{"compound": "interstitial N at the (10 -6 -4 1)/(8 -6 -2 -9) asymmetric grain boundary (70°) of hcp Ru", "system": "stability rank 16 (of 130 sites, from the most stable down) by ML interatomic potential, 0.99 solute atoms per nm² of area", "method": "DFT-PBEsol", "remark": "not checked against measurements", "segregation energy relative to the most stable bulk Ru site (negative = bound) [eV]": -1.59}